* Nb2Mo2C3 [C2/m, no. 12]: r²SCAN C44 142 GPa, C55 71.4 GPa, C66 199 GPa, C15 79.4 GPa, C25 22.5 GPa, C35 22.1 GPa
* Ta3AlC [Cmcm, no. 63]: r²SCAN elastic shear modulus 110 GPa, Young modulus 284 GPa, Poisson ratio (ν) 0.29, density ρ 13.1 g/cm^3, bulk modulus 218 GPa, A^U 0.80